gaseous Ru(NMe2)3, name: tris(dimethylamido)ruthenium
functional: ωB97M-V//ωB97X-D3(BJ)
change in the anion's energy on relaxing from the neutral's geometry: -0.07 eV

gaseous TaCl4(NEtMe), name: tetrachloro(ethylmethylamido)tantalum
functional: ωB97M-V//ωB97X-D3(BJ)
change in the anion's energy on relaxing from the neutral's geometry: -0.30 eV

gaseous TiF2(NH3), name: amminedifluorotitanium
functional: ωB97M-V//ωB97X-D3(BJ)
remark: spin-contaminated
change in the anion's energy on relaxing from the neutral's geometry: -0.04 eV

gaseous PtCl4, name: platinum tetrachloride
functional: ωB97M-V//ωB97X-D3(BJ)
change in the anion's energy on relaxing from the neutral's geometry: -0.17 eV

gaseous NiF(acac), name: (acetylacetonato)fluoronickel
functional: ωB97M-V//ωB97X-D3(BJ)
change in the anion's energy on relaxing from the neutral's geometry: -0.34 eV

gaseous RuCp, name: (cyclopentadienyl)ruthenium
functional: ωB97M-V//ωB97X-D3(BJ)
remark: a ground state's spin is unsure
change in the anion's energy on relaxing from the neutral's geometry: -0.15 eV

gaseous FeBr(CO)2, name: bromodicarbonyliron
functional: ωB97M-V//ωB97X-D3(BJ)
remark: a ground state's spin is unsure; spin-contaminated
change in the anion's energy on relaxing from the neutral's geometry: -0.44 eV

gaseous Nb(SH)2, name: bis(sulfanyl)niobium
functional: ωB97M-V//ωB97X-D3(BJ)
remark: a ground state's spin is unsure
change in the anion's energy on relaxing from the neutral's geometry: -0.19 eV

gaseous VI2, name: vanadium diiodide
functional: ωB97M-V//ωB97X-D3(BJ)
change in the anion's energy on relaxing from the neutral's geometry: -0.17 eV

gaseous Ti(SH)2, name: bis(sulfanyl)titanium
functional: ωB97M-V//ωB97X-D3(BJ)
remark: a ground state's spin is unsure
change in the anion's energy on relaxing from the neutral's geometry: -0.17 eV

gaseous SnCl3(OiPr), name: trichloro(isopropoxo)tin
functional: ωB97M-V//ωB97X-D3(BJ)
change in the anion's energy on relaxing from the neutral's geometry: -1.38 eV

gaseous NiCl(NH2), name: amidochloronickel
functional: ωB97M-V//ωB97X-D3(BJ)
change in the anion's energy on relaxing from the neutral's geometry: -0.02 eV

gaseous MoS, name: molybdenum monosulfide
functional: ωB97M-V//ωB97X-D3(BJ)
change in the anion's energy on relaxing from the neutral's geometry: -0.10 eV

gaseous AgF2, name: silver difluoride
functional: ωB97M-V//ωB97X-D3(BJ)
change in the anion's energy on relaxing from the neutral's geometry: -0.24 eV

gaseous Mo(CO)2(NO), name: dicarbonyl(nitrosyl)molybdenum
functional: ωB97M-V//ωB97X-D3(BJ)
remark: spin-contaminated; lacks the spin-orbit correction
change in the anion's energy on relaxing from the neutral's geometry: -0.29 eV

gaseous RuF(CO), name: carbonylfluororuthenium
functional: ωB97M-V//ωB97X-D3(BJ)
change in the anion's energy on relaxing from the neutral's geometry: -0.20 eV

gaseous GeOCl, name: chlorooxogermanium
functional: ωB97M-V//ωB97X-D3(BJ)
change in the anion's energy on relaxing from the neutral's geometry: -0.43 eV

gaseous CoF2(OH), name: difluoro(hydroxo)cobalt
functional: ωB97M-V//ωB97X-D3(BJ)
change in the anion's energy on relaxing from the neutral's geometry: -0.48 eV

gaseous GeCl4(NH3), name: amminetetrachlorogermanium
functional: ωB97M-V//ωB97X-D3(BJ)
change in the anion's energy on relaxing from the neutral's geometry (the anion is in loosely held pieces): -1.30 eV